DFT-HSE06 run on HZO [Pc], F at the O position paired with Y at the Zr position, an ordered alloy, in its lowest form at each charge (remark: not checked against measurements) finished: relaxation volume (charge -2, Fermi level at the valence band top) = 10.3 Å³, relaxation volume (charge -2, Fermi level at the conduction band bottom) = 6.8 Å³, slope of the formation energy with tensile biaxial strain in the (001) plane (charge -2, Fermi level at the valence band top) = -90 meV/%, slope of the formation energy with tensile strain under uniaxial stress along [100] (charge -2, Fermi level at the valence band top) = 14 meV/%
DD-r²SCAN run on rhombohedral lanthanum aluminate [R-3c], Cr at the Al position, in its lowest form at each charge (remark: rough, as the host's stress is far from linear; not checked against measurements) finished: relaxation volume (charge +1, Fermi level at the valence band top) = 1.9 Å³, relaxation volume (charge +1, Fermi level at the conduction band bottom) = 0.6 Å³
DFT-r2SCAN run on zinc-blende aluminum arsenide, Ni at the Al position, in its lowest form at each charge (remark: not checked against measurements) finished: relaxation volume (charge 0) = -5.7 Å³, slope of the formation energy with tensile biaxial strain in the (001) plane (charge 0) = 28 meV/%, slope of the formation energy with tensile strain under uniaxial stress along [110] (charge 0) = 14 meV/%
DFT-r2SCAN run on w-aluminum nitride, Mg at the Al position paired with Ti at the Al position, in its lowest form at each charge (remark: not checked against measurements) finished: relaxation volume (charge 0) = 7.3 Å³, slope of the formation energy with tensile biaxial strain in the (001) plane (charge 0) = -196 meV/%, slope of the formation energy with tensile strain under uniaxial stress along [100] (charge 0) = -70 meV/%
HSEsol run on monoclinic gallium oxide, Mg at the Ga position paired with Sn at the Ga position, in its lowest form at each charge (remark: not checked against measurements) finished: relaxation volume (charge +1, Fermi level at the valence band top) = 9.7 Å³, relaxation volume (charge +1, Fermi level at the conduction band bottom) = 16.8 Å³
DFT-r2SCAN run on C-type yttrium oxide, Ge at the Y position paired with a vacant O site, in its lowest form at each charge (remark: not checked against measurements) finished: relaxation volume (charge -1, Fermi level at the valence band top) = 2.2 Å³, relaxation volume (charge -1, Fermi level at the conduction band bottom) = -2.1 Å³, slope of the formation energy with tensile biaxial strain in the (001) plane (charge -1, Fermi level at the valence band top, minimum over orientations) = -34 meV/%, slope of the formation energy with tensile biaxial strain in the (001) plane (charge -1, Fermi level at the valence band top, maximum over orientations) = -13 meV/%, slope of the formation energy with tensile strain under uniaxial stress along [110] (charge -1, Fermi level at the valence band top, minimum over orientations) = -54 meV/%, slope of the formation energy with tensile strain under uniaxial stress along [110] (charge -1, Fermi level at the valence band top, maximum over orientations) = 43 meV/%
DFT-HSE06 run on monoclinic ZrO2 [P21/c], Ca on Zr's site next to interstitial H, in its lowest form at each charge (remark: not checked against measurements) finished: relaxation volume (charge -1, Fermi level at the valence band top) = 7.6 Å³, relaxation volume (charge -1, Fermi level at the conduction band bottom) = 8.2 Å³, slope of the formation energy with tensile biaxial strain in the (001) plane (charge -1, Fermi level at the valence band top) = -185 meV/%, slope of the formation energy with tensile strain under uniaxial stress along [100] (charge -1, Fermi level at the valence band top) = -103 meV/%
r²SCAN (VASP) run on silicon carbide [P63mc], Te_Si at a triple Shockley stacking fault (3SSF) of type (5,3) on (0001), 4H polytype, Zhdanov numbers counted towards the Si face, charge 0 finished: relaxation volume (far from the fault) = 11.0 Å³
DFT-HSE06 run on monoclinic hafnium oxide [P21/c], Al at the Hf position paired with S at the O position, in its lowest form at each charge (remark: not checked against measurements) finished: relaxation volume (charge +3, Fermi level at the valence band top) = 2.7 Å³, relaxation volume (charge +3, Fermi level at the conduction band bottom) = 2.8 Å³, slope of the formation energy with tensile biaxial strain in the (001) plane (charge +3, Fermi level at the valence band top) = -92 meV/%, slope of the formation energy with tensile strain under uniaxial stress along [100] (charge +3, Fermi level at the valence band top) = 55 meV/%
DFT-r2SCAN run on hexagonal lanthanum oxide [P-3m1], Zr at the La position paired with a vacant La site, in its lowest form at each charge (remark: not checked against measurements) finished: relaxation volume (charge -2, Fermi level at the valence band top) = 0.5 Å³, relaxation volume (charge -2, Fermi level at the conduction band bottom) = -0.1 Å³, slope of the formation energy with tensile biaxial strain in the (001) plane (charge -2, Fermi level at the valence band top) = -77 meV/%, slope of the formation energy with tensile strain under uniaxial stress along [100] (charge -2, Fermi level at the valence band top, minimum over orientations) = -21 meV/%, slope of the formation energy with tensile strain under uniaxial stress along [100] (charge -2, Fermi level at the valence band top, maximum over orientations) = -4 meV/%
DFT-PBEsol run on wurtzite beryllium oxide, Cl at the O position paired with a vacant O site, in the lowest form on its migration path (remark: the pair may not be bound; a rival form or path lies close; not checked against measurements) finished: relaxation volume (charge +3, Fermi level at the valence band top) = 18.5 Å³, relaxation volume (charge +3, Fermi level at the conduction band bottom) = 41.6 Å³
DFT-r2SCAN run on aluminum [Fm-3m], vacancy-trapped argon, Ar next to 12 Al (remark: rough, from a coarse k-mesh) finished: relaxation volume = 16.8 Å³